Relaxed structures from a DFT study of these cases:
- C on O's site with added H near the interface of amorphous SiO2 on amorphous InGaZnO4 (model 2)
- C on O's site near the interface of amorphous SiO2 on amorphous InGaZnO4 (model 2)

They can include metastable forms and reference structures, such as a clean host or a free molecule. Learned potentials proposed many of the starting structures, and made any amorphous part.

A periodic cell (CGa20HIn20O149Si35Zn20, charge +7), relaxed in r2SCAN:
246
Lattice="11 0 0 0 11 0 0 0 26.7144" pbc="T T T"
O 3.86 9.2 0.083
Zn 10.385 3.293 0.316
O 6.445 1.105 0.496
O 7.314 3.502 0.528
O 6.535 6.637 0.525
O 6.818 9.184 0.815
Zn 5.442 10.495 0.795
O 9.674 10.432 0.95
Zn 2.876 7.72 0.994
Zn 10.861 6.011 1.104
Ga 2.616 10.62 1.114
Zn 8.179 0.757 1.26
Zn 2.352 2.97 1.32
Zn 10.91 0.837 1.39
O 0.742 4.197 1.571
O 1.609 9.143 1.675
O 9.001 5.448 1.757
O 3.749 6.298 1.762
O 10.314 7.914 1.825
O 1.731 1.095 1.935
O 9.451 2.233 1.878
In 8.515 9.033 2.114
O 4.128 10.757 2.132
In 5.68 6.597 2.418
In 7.837 3.398 2.688
O 3.121 3.42 3.02
Ga 0.729 8.33 3.082
O 8.193 10.835 3.192
O 7.423 7.644 3.298
O 6.448 2.06 3.497
In 0.115 3.687 3.458
O 6.79 5.09 3.473
In 2.899 5.519 3.515
Ga 8.571 6.052 3.508
O 1.099 6.654 3.661
Zn 9.761 0.767 3.928
Zn 2.087 1.487 3.85
Zn 4.688 2.634 3.866
Ga 4.093 10.24 3.888
O 0.294 1.817 4.245
O 9.301 4.317 4.163
O 4.627 6.465 4.322
O 10.784 9.561 4.259
O 2.796 9.011 4.374
O 5.78 10.038 4.548
Ga 6.987 0.63 4.642
O 3.72 0.947 4.58
O 9.541 7.06 4.856
H 0.377 10.08 4.871
O 1.506 4.503 5.037
Zn 6.51 8.325 5.034
Ga 5.816 5.254 5.186
O 8.625 1.327 5.344
O 4.464 3.943 5.505
Ga 9.519 8.767 5.505
In 0.22 6.078 5.715
O 7.245 4.282 6.111
Ga 2.866 8.466 6.127
O 7.904 9.328 6.091
O 6.525 6.734 6.221
O 6.157 1.23 6.299
Ga 2.768 3.905 6.279
O 0.513 10.987 6.332
In 9.104 3.029 6.388
In 4.178 0.788 6.681
O 1.628 7.199 6.717
O 2.597 2.151 6.8
O 9.748 5.066 6.887
Ga 8 5.795 7.053
O 10.483 9.114 7.072
O 3.098 10.061 7.082
Zn 6.221 3.053 7.179
C 0.022 10.257 7.286
O 4.003 7.625 7.443
Ga 1.019 1.444 7.626
O 10.84 2.813 7.556
O 2.258 4.72 7.915
Ga 7.81 8.882 7.911
Zn 7.061 0.666 8.087
O 8.599 7.274 8.084
O 7.93 2.431 8.208
Zn 5.678 6.805 8.167
Ga 2.729 6.495 8.256
O 4.953 3.562 8.439
O 0.106 10.749 8.449
Zn 0.072 4.461 8.538
O 5.142 0.442 8.645
O 7.072 5.403 8.812
In 4.084 9.499 8.84
Zn 3.147 3.069 8.938
O 6.1 8.608 8.854
O 8.143 10.315 8.954
O 1.828 1.698 9.262
O 10.638 6.154 9.317
O 4.427 6.072 9.645
Ga 8.725 6.033 9.704
O 2.307 7.442 9.787
Ga 5.57 4.56 9.867
Ga 8.49 2.598 9.983
Zn 9.718 10.515 10.139
O 9.906 1.463 10.317
Ga 0.56 7.317 10.344
O 9.155 4.284 10.41
O 3.349 10.491 10.473
Ga 0.627 1.978 10.63
In 4.873 1.085 10.663
O 4.011 3.001 10.763
In 6.901 8.896 10.798
O 0.046 9.073 10.786
O 1.042 3.787 10.911
O 7.093 1.94 11.063
O 8.244 7.155 11.103
Ga 3.88 6.982 11.238
O 6.128 4.741 11.578
Ga 2.717 3.883 11.736
O 8.526 9.845 11.726
In 1.769 10.038 11.72
O 5.751 10.485 11.701
Zn 10.477 4.646 11.893
O 5.537 7.734 11.993
O 1.093 1.019 12.111
O 0.115 6.567 12.055
O 3.106 5.632 12.265
O 2.982 8.277 12.294
In 9.748 8.288 12.491
Zn 6.891 3.313 12.613
In 7.417 0.405 12.714
In 6.992 6.247 12.755
Zn 1.612 7.065 13.252
In 4.517 9.396 13.33
O 2.728 3.303 13.442
O 8.182 4.582 13.455
O 0.559 8.87 13.5
O 6.109 1.919 13.63
O 10.528 3.591 13.591
O 9.118 0.769 13.763
O 2.612 10.438 13.772
In 1.004 2.08 13.92
O 8.469 7.341 13.857
In 3.581 4.959 14.343
O 5.451 6.039 14.323
O 5.872 10.528 14.393
Si 9.287 4.073 14.578
Si 1.327 9.847 14.577
O 0.279 0.046 14.934
Si 5.663 1.056 14.959
O 2.275 6.5 15.035
O 9.07 9.455 15.018
Si 9.614 10.978 15.058
Si 8.35 8.047 15.34
O 4.141 1.392 15.359
O 8.55 2.927 15.411
O 4.22 8.124 15.396
Si 5.482 7.063 15.615
O 6.755 8.02 15.627
O 9.867 5.131 15.665
O 1.674 2.479 15.751
O 1.74 8.992 15.863
Si 2.72 7.731 16.05
O 6.662 1.315 16.191
Si 3.177 2.352 16.231
O 3.964 3.891 16.178
O 9.214 0.628 16.461
Si 8.151 1.843 16.545
O 9.061 7.355 16.576
O 5.196 6.121 16.876
Si 9.492 5.873 17.082
Si 4.77 4.654 17.448
O 2.86 7.425 17.591
O 3.167 1.911 17.752
O 6.057 3.81 17.829
O 8.274 5.127 17.829
O 8.256 2.475 18.007
O 10.681 6.091 18.133
O 0.732 0.755 18.411
Si 7.547 3.839 18.485
O 3.741 4.764 18.648
Si 1.996 1.722 18.849
Si 2.764 7.83 19.18
O 9.807 9.765 19.248
O 1.394 3.15 19.289
O 3.115 9.385 19.399
Si 10.86 10.982 19.556
Si 10.968 6.511 19.687
O 1.296 7.42 19.678
O 2.841 1.008 20.033
O 3.82 6.958 20.024
O 7.502 3.834 20.082
Si 3.862 5.356 20.167
O 10.004 1.069 20.432
O 9.819 7.402 20.405
O 0.139 5.133 20.529
O 0.978 10.303 20.53
Si 2.57 10.479 20.473
Si 9.339 8.929 20.597
Si 1.268 3.984 20.661
O 5.253 4.963 20.807
O 2.662 4.723 21.025
O 7.758 8.917 21.011
Si 6.642 4.394 21.321
Si 9.443 0.493 21.843
O 0.977 2.913 21.843
O 9.87 9.882 21.873
O 3.195 10.297 21.934
O 7.825 0.418 21.995
O 7.469 5.602 21.984
Si 7.3 9.883 22.247
O 5.706 9.782 22.331
O 6.337 3.239 22.417
Si 4.442 10.592 22.871
O 10.075 1.422 23.014
O 4.84 1.135 23.084
Si 0.463 2.22 23.169
Si 8.287 5.796 23.331
O 9.583 4.794 23.354
O 9.022 7.239 23.406
Si 5.483 2.523 23.544
O 7.856 9.516 23.765
O 1.473 1.181 23.954
O 4.187 3.408 24.085
O 0.444 3.379 24.337
O 0.895 5.972 24.289
O 3.996 10.017 24.339
Si 10.754 4.822 24.42
Si 8.956 8.514 24.37
O 7.361 5.493 24.618
O 10.385 9.07 24.834
O 6.426 2.349 24.886
O 3.104 7.484 24.906
Si 4.12 8.715 25.228
Si 2.051 6.335 25.344
O 5.657 8.199 25.258
Si 1.387 1.235 25.55
Si 3.599 3.563 25.55
O 2.84 4.97 25.799
O 8.303 7.917 25.837
O 10.139 4.932 25.995
O 2.534 2.369 26.098
O 1.691 10.759 26.221
O 0.016 1.663 26.31
Si 6.777 8.008 26.377
Si 6.224 2.552 26.464
In 8.043 5.338 26.485
O 4.758 3.275 26.69
O 1.286 6.989 26.682
In 0.086 9.07 26.683

A periodic cell (CGa20HIn20O149Si35Zn20, charge +7), relaxed in r2SCAN:
246
Lattice="11 0 0 0 11 0 0 0 26.7144" pbc="T T T"
O 3.88 9.239 0.095
Zn 10.416 3.32 0.252
O 6.47 1.139 0.502
O 7.335 3.532 0.468
O 6.58 6.682 0.547
Zn 5.479 10.514 0.804
O 6.886 9.228 0.86
Zn 2.861 7.786 0.996
O 9.717 10.465 0.991
Zn 10.878 6.014 1.056
Ga 2.621 10.652 1.157
Zn 8.22 0.798 1.257
Zn 10.923 0.889 1.435
Zn 2.388 2.993 1.365
O 0.764 4.232 1.561
O 10.291 7.86 1.663
O 1.583 9.183 1.694
O 9.498 2.33 1.817
O 8.991 5.4 1.809
O 3.755 6.389 1.78
O 1.748 1.13 2
O 4.16 10.77 2.144
In 8.592 9.106 2.22
In 5.688 6.636 2.42
In 7.841 3.445 2.605
O 3.201 3.562 2.98
Ga 0.587 8.352 3.01
O 8.129 10.982 3.146
O 7.46 7.676 3.333
In 0.032 3.608 3.372
O 6.445 2.19 3.53
O 6.784 5.125 3.475
In 2.859 5.604 3.502
Ga 8.55 6.027 3.547
O 1.04 6.732 3.707
Zn 4.648 2.693 3.858
Ga 4.13 10.256 3.896
Zn 1.98 1.341 3.982
O 10.383 9.465 3.959
Zn 9.852 0.466 4.15
O 9.268 4.225 4.21
O 0.208 1.792 4.269
O 4.636 6.501 4.341
O 2.898 8.998 4.384
Ga 6.953 0.723 4.564
O 3.708 0.97 4.563
O 5.818 10.078 4.599
O 1.508 4.481 4.987
O 9.436 6.925 5.022
Zn 6.469 8.326 4.994
Ga 5.817 5.285 5.182
O 8.601 1.031 5.548
Ga 9.683 8.68 5.453
O 4.487 3.963 5.564
In 0.242 6.012 5.721
O 7.258 4.327 6.101
Ga 2.868 8.476 6.125
O 8.065 9.427 6.115
H 8.234 10.427 6.086
O 6.562 6.803 6.219
O 0.454 0.028 6.324
O 6.119 1.297 6.27
Ga 2.756 3.909 6.254
In 9.088 2.965 6.365
In 4.161 0.803 6.671
O 1.685 7.143 6.695
O 2.573 2.154 6.777
O 9.775 5.011 6.919
Ga 8.069 5.83 6.995
O 10.61 9.049 7.012
Zn 6.174 3.118 7.135
O 3.073 10.081 7.08
C 0.083 10.224 7.259
O 4.015 7.671 7.487
Ga 1.009 1.417 7.621
O 10.805 2.762 7.567
O 2.26 4.706 7.912
Ga 7.864 8.888 8.011
Zn 7.017 0.74 8.091
O 8.655 7.297 8.05
O 7.903 2.481 8.199
Zn 5.707 6.841 8.154
Ga 2.745 6.482 8.255
O 4.968 3.546 8.484
Zn 0.058 4.426 8.523
O 0.205 10.639 8.451
O 5.13 0.439 8.639
O 7.086 5.444 8.788
In 4.079 9.508 8.826
O 8.236 10.427 8.82
Zn 3.146 3.074 8.944
O 6.152 8.639 8.878
O 1.828 1.694 9.248
O 10.613 6.112 9.333
O 4.452 6.093 9.641
Ga 8.717 5.994 9.713
Ga 5.61 4.592 9.847
O 2.288 7.382 9.806
Ga 8.489 2.572 9.971
Zn 9.732 10.5 10.113
O 9.912 1.442 10.293
O 9.117 4.256 10.445
Ga 0.541 7.278 10.352
O 3.335 10.466 10.468
Ga 0.63 1.959 10.621
In 4.85 1.066 10.672
O 3.969 2.952 10.78
O 0.025 9.039 10.791
O 1.024 3.767 10.919
In 6.845 8.833 10.869
O 7.091 1.903 11.052
O 8.221 7.123 11.105
Ga 3.843 6.96 11.239
O 6.127 4.715 11.572
Ga 2.699 3.856 11.747
O 8.501 9.825 11.679
In 1.753 10.014 11.716
O 5.721 10.459 11.715
Zn 10.461 4.615 11.902
O 5.502 7.69 12.039
O 1.08 0.995 12.106
O 0.091 6.541 12.065
O 3.09 5.606 12.27
O 2.955 8.258 12.3
In 9.727 8.272 12.482
Zn 6.893 3.28 12.597
In 7.401 0.381 12.701
In 6.976 6.204 12.778
Zn 1.585 7.044 13.26
In 4.484 9.374 13.362
O 2.706 3.285 13.456
O 8.171 4.55 13.465
O 0.533 8.851 13.502
O 6.098 1.897 13.622
O 10.519 3.562 13.6
O 9.096 0.741 13.755
O 2.587 10.423 13.776
In 0.996 2.051 13.926
O 8.448 7.326 13.851
O 5.437 6.003 14.34
In 3.56 4.939 14.352
O 5.853 10.51 14.401
Si 9.281 4.048 14.587
Si 1.301 9.828 14.578
O 0.256 0.028 14.934
Si 5.65 1.041 14.958
O 2.254 6.482 15.04
O 9.049 9.434 15.011
Si 9.59 10.958 15.056
Si 8.332 8.026 15.338
O 4.131 1.383 15.36
O 8.548 2.902 15.421
O 4.204 8.1 15.391
Si 5.467 7.039 15.623
O 6.738 7.997 15.626
O 9.861 5.113 15.666
O 1.662 2.448 15.761
O 1.721 8.975 15.862
Si 2.702 7.714 16.052
O 6.647 1.303 16.19
Si 3.165 2.337 16.24
O 3.945 3.88 16.188
O 9.192 0.601 16.462
Si 8.137 1.822 16.553
O 9.05 7.336 16.57
O 5.182 6.108 16.89
Si 9.482 5.856 17.082
Si 4.756 4.64 17.458
O 2.853 7.418 17.592
O 3.167 1.908 17.765
O 6.042 3.793 17.832
O 8.261 5.106 17.818
O 8.24 2.453 18.014
O 10.665 6.082 18.138
O 0.734 0.763 18.42
Si 7.534 3.822 18.486
O 3.734 4.759 18.663
Si 1.999 1.724 18.867
Si 2.755 7.834 19.178
O 1.4 3.152 19.311
O 9.802 9.78 19.25
O 3.11 9.388 19.393
Si 10.862 10.989 19.564
Si 10.96 6.516 19.687
O 1.282 7.43 19.666
O 2.84 1.004 20.05
O 3.808 6.964 20.027
O 7.496 3.83 20.081
Si 3.862 5.364 20.176
O 10.021 1.081 20.445
O 9.812 7.411 20.401
O 0.145 5.144 20.536
O 0.976 10.296 20.53
Si 2.567 10.472 20.479
Si 9.336 8.94 20.598
Si 1.272 3.994 20.679
O 5.265 4.993 20.803
O 2.67 4.729 21.043
O 7.755 8.936 21.007
Si 6.647 4.408 21.321
Si 9.455 0.504 21.854
O 0.976 2.934 21.868
O 9.871 9.89 21.876
O 3.186 10.274 21.941
O 7.835 0.44 21.992
O 7.493 5.609 21.972
Si 7.299 9.907 22.24
O 5.706 9.806 22.314
O 6.328 3.26 22.416
Si 4.438 10.604 22.863
O 4.813 1.158 23.035
O 10.09 1.424 23.031
Si 0.469 2.237 23.194
O 9.622 4.842 23.339
Si 8.309 5.822 23.317
O 9.026 7.274 23.387
Si 5.465 2.529 23.528
O 7.849 9.542 23.759
O 1.497 1.212 23.975
O 4.178 3.413 24.086
O 0.948 5.995 24.274
O 4.026 10.049 24.346
O 0.436 3.402 24.36
Si 10.787 4.867 24.41
Si 8.961 8.548 24.354
O 7.388 5.503 24.603
O 10.388 9.124 24.802
O 6.412 2.324 24.861
O 3.167 7.508 24.893
Si 4.157 8.752 25.245
Si 2.102 6.37 25.332
O 5.702 8.262 25.301
Si 1.419 1.254 25.573
Si 3.612 3.584 25.559
O 2.873 5.001 25.801
O 8.331 7.942 25.824
O 10.162 4.993 25.988
O 2.548 2.4 26.128
O 1.73 10.785 26.245
O 0.041 1.664 26.322
Si 6.239 2.564 26.436
Si 6.828 8.066 26.415
In 8.06 5.385 26.475
O 4.785 3.3 26.68
O 1.328 7.032 26.651
In 0.078 9.105 26.655

A periodic cell (Ga20In20O150Si35Zn20), relaxed in r2SCAN:
245
Lattice="11 0 0 0 11 0 0 0 26.7144" pbc="T T T"
O 3.643 9.085 0.025
Zn 10.441 3.49 0.326
O 7.245 3.846 0.436
O 6.691 1.367 0.528
O 6.529 6.949 0.641
O 7.12 9.51 0.734
Ga 2.844 10.557 1.034
Zn 2.766 7.697 1.099
O 9.933 10.685 1.052
Zn 8.513 1.046 1.251
Zn 10.936 6.181 1.276
O 10.225 7.95 1.31
Zn 2.439 2.956 1.482
O 0.818 4.367 1.634
Zn 0.213 0.956 1.68
Zn 6.16 10.892 1.707
O 2.143 1.085 1.82
O 9.402 2.687 1.795
O 8.964 5.567 1.8
O 1.626 9.24 1.752
O 3.737 6.362 1.875
O 4.369 10.558 2.083
In 8.851 9.265 2.204
In 7.679 3.704 2.6
In 5.501 7.36 2.593
O 7.796 0.025 2.896
O 3.342 3.619 2.97
In 10.846 3.631 3.35
O 7.904 7.948 3.446
O 0.26 1.646 3.54
O 6.455 2.297 3.5
In 2.748 5.537 3.468
O 6.635 5.454 3.514
Ga 8.504 6.204 3.53
Ga 1.137 8.659 3.455
O 0.967 6.811 3.65
Zn 4.66 2.679 3.921
Ga 4.195 10.161 3.854
O 10.521 9.491 4.066
O 9.156 4.43 4.16
Zn 1.928 1.185 4.341
O 2.777 8.999 4.312
Ga 7.089 0.836 4.545
O 3.765 0.934 4.47
O 5.826 10.287 4.711
Zn 10.334 0.443 4.838
O 4.062 6.491 4.866
Zn 6.65 8.538 4.913
O 1.465 4.363 4.959
O 8.764 1.366 5.246
Ga 5.685 5.454 5.189
O 9.426 6.915 5.227
Ga 9.664 8.763 5.547
O 4.588 3.938 5.634
In 0.341 6.057 5.682
O 0.952 0.396 5.83
Ga 3.289 7.942 5.923
O 6.588 6.86 6.082
O 8.027 9.358 6.144
Ga 2.793 3.82 6.205
O 7.319 4.413 6.193
O 6.283 1.412 6.253
In 4.354 0.63 6.523
In 9.055 3.021 6.477
Ga 8.315 5.983 6.579
O 1.815 7.038 6.703
O 3.645 9.667 6.71
O 2.806 2.087 6.861
O 9.93 4.967 6.862
Zn 6.159 3.22 7.169
O 10.395 8.631 7.282
Ga 0.977 1.17 7.488
O 10.837 2.63 7.562
O 4.163 7.283 7.583
O 0.493 9.406 7.773
O 2.227 4.552 7.898
Ga 7.913 8.796 7.904
Zn 7.116 0.631 7.959
Zn 5.904 6.605 8.134
O 8.399 7.033 8.122
O 7.938 2.393 8.235
Ga 2.786 6.297 8.322
O 10.962 10.637 8.279
Zn 0.171 4.368 8.378
O 5.222 0.253 8.507
O 5.042 3.185 8.662
In 4.194 9.294 8.668
Zn 3.119 2.868 8.82
O 6.195 8.455 8.814
O 8.079 10.246 8.997
O 6.834 5.249 9.138
O 1.766 1.5 9.184
O 10.495 5.905 9.388
Ga 8.549 5.841 9.702
O 4.173 5.78 9.771
O 2.184 7.288 9.789
Ga 8.449 2.528 9.996
Ga 5.399 4.384 10.049
Zn 9.765 10.437 9.956
O 9.847 1.374 10.347
Ga 0.429 7.177 10.264
O 3.397 10.307 10.324
In 4.824 1.017 10.44
Ga 0.591 1.878 10.526
O 8.915 4.193 10.644
In 6.862 8.868 10.743
O 10.966 8.951 10.74
O 3.867 2.9 10.787
O 0.947 3.669 10.949
O 7.055 1.927 11.106
O 8.176 7.066 11.122
Ga 3.722 6.935 11.178
In 1.74 9.979 11.506
Ga 2.63 3.846 11.716
O 8.486 9.784 11.744
O 5.724 10.492 11.665
Zn 10.407 4.575 11.85
O 5.814 4.657 11.853
O 5.428 7.701 11.946
O 1.055 0.936 12.048
O 0.015 6.481 12.055
O 2.925 5.621 12.301
O 2.863 8.244 12.271
In 9.671 8.191 12.416
In 7.421 0.39 12.614
Zn 6.866 3.273 12.631
In 6.896 6.23 12.712
In 4.46 9.439 13.121
Zn 1.521 7.016 13.211
O 2.698 3.281 13.46
O 8.105 4.586 13.548
O 10.456 3.513 13.628
O 0.425 8.745 13.568
O 6.188 1.853 13.72
O 2.526 10.396 13.717
O 9.025 0.756 13.836
In 0.99 2.017 13.83
O 8.358 7.367 13.895
In 3.599 4.983 14.236
O 5.432 6.078 14.402
O 5.759 10.428 14.422
Si 1.26 9.778 14.506
Si 9.233 4.03 14.59
O 0.229 10.986 14.914
Si 5.671 0.951 14.966
O 2.245 6.476 15.048
Si 9.581 10.957 15.085
O 8.979 9.468 15.185
O 4.168 1.38 15.395
Si 8.289 8.037 15.372
O 8.459 2.945 15.493
O 4.179 8.121 15.531
O 1.638 2.368 15.714
O 9.872 5.058 15.702
Si 5.434 7.083 15.689
O 6.728 8.003 15.809
O 1.7 8.99 15.85
Si 2.661 7.715 16.036
O 6.664 1.163 16.242
Si 3.149 2.347 16.167
O 3.908 3.901 16.158
O 9.27 0.666 16.502
Si 8.117 1.794 16.561
O 9.055 7.308 16.578
O 5.166 6.113 16.957
Si 9.467 5.831 17.071
Si 4.715 4.632 17.424
O 2.72 7.398 17.604
O 3.135 1.977 17.725
O 6 3.777 17.82
O 8.246 5.088 17.835
O 8.177 2.421 18.045
O 10.636 6.056 18.162
O 0.722 0.767 18.386
Si 7.49 3.809 18.472
O 3.714 4.721 18.664
Si 1.979 1.747 18.811
Si 2.691 7.823 19.166
O 9.807 9.771 19.224
O 1.35 3.144 19.316
O 3.077 9.373 19.403
Si 10.848 0.001 19.53
Si 10.92 6.507 19.7
O 1.231 7.442 19.722
O 2.843 1.015 19.974
O 3.752 6.948 20.006
O 7.446 3.852 20.072
Si 3.836 5.348 20.16
O 9.99 1.098 20.383
O 9.764 7.416 20.389
O 0.968 10.34 20.513
Si 2.562 10.502 20.459
O 0.122 5.138 20.55
Si 9.31 8.955 20.582
Si 1.239 3.974 20.697
O 5.24 5.025 20.811
O 2.646 4.708 21.03
O 7.726 8.97 20.963
Si 6.623 4.425 21.335
Si 9.412 0.54 21.799
O 9.852 9.932 21.821
O 7.791 0.465 21.878
O 0.951 2.906 21.869
O 3.191 10.366 21.912
O 7.469 5.617 21.983
Si 7.264 9.94 22.21
O 5.671 9.83 22.264
O 6.292 3.244 22.377
Si 4.424 10.622 22.899
O 10.005 1.481 22.965
O 4.864 1.156 23.099
Si 0.398 2.263 23.228
O 9.654 4.97 23.274
Si 8.3 5.884 23.335
O 8.946 7.376 23.309
Si 5.485 2.561 23.577
O 7.848 9.638 23.701
O 1.364 1.22 24.01
O 4.186 3.441 24.062
O 0.983 5.99 24.207
O 0.34 3.444 24.332
O 3.944 10.018 24.308
Si 10.759 4.941 24.426
Si 8.922 8.608 24.356
O 7.433 5.529 24.622
O 3.242 7.442 24.706
O 10.333 9.198 24.787
O 6.469 2.439 24.863
Si 4.111 8.725 25.243
Si 2.136 6.395 25.277
O 5.693 8.413 25.308
Si 1.385 1.288 25.639
Si 3.607 3.591 25.555
O 2.887 5.016 25.744
O 8.237 7.969 25.727
O 10.132 5.085 25.947
O 2.551 2.42 26.035
O 1.707 10.786 26.183
O 0.089 1.794 26.452
Si 6.305 2.72 26.461
O 1.377 7.082 26.548
Si 6.805 8.282 26.471
O 4.775 3.297 26.648
In 8.056 5.694 26.565
In 0.143 9.214 26.654
